- rhombohedral Mg$_{2}$NNa$_{2}$ (R-3m): DFT-r2SCAN magnetization M 0.00 μB per atom
- MnAl3Sb3Se (Pmm2): DFT-HSE06 magnetization M 0.00 μB per atom
- cubic BHfIr$_{3}$ (Pm-3m): DFT-r2SCAN magnetization M 0.00 μB per atom
- GeS2 (P42/nmc): optB86b-vdW magnetization M 0.00 μB per atom
- tetragonal Hf$_{2}$La$_{2}$O$_{5}$S$_{2}$ (I4/mmm): DFT-r2SCAN magnetization M 0.00 μB per atom
- Na4ScAs (P4/nmm): DFT-r2SCAN magnetization M 0.00 μB per atom
- orthorhombic Ca$_{4}$Si$_{7}$Zn (Fmm2): DFT-r2SCAN magnetization M 0.00 μB per atom
- WC-type niobium nitride (P-6m2): DFT-r2SCAN magnetization M 0.00 μB per atom
- hexagonal N$_{3}$PdTi$_{4}$ (P6$_{3}$/mmc): DFT-r2SCAN magnetization M 0.00 μB per atom
- cubic lithium nitride (Fm-3m): DFT-r2SCAN magnetization M 0.00 μB per atom
- Sc2RhIr (Fm-3m): DFT-r2SCAN magnetization M 0.00 μB per atom
- hexagonal B$_{4}$HgN$_{4}$ (P-6m2): DFT-r2SCAN magnetization M 0.00 μB per atom
- tetragonal antimony oxychloride (I4$_{1}$/a): r2SCAN+rVV10 magnetization M 0.00 μB per atom
- tetragonal zinc selenide (P4$_{2}$/mnm): DFT-r2SCAN magnetization M 0.00 μB per atom
- monoclinic BiP$_{2}$Se$_{6}$Tl (P2$_{1}$): DFT-r2SCAN magnetization M 0.00 μB per atom
- triclinic Ca$_{2}$CuO$_{6}$Te (P-1): r2SCAN+U magnetization M 0.00 μB per atom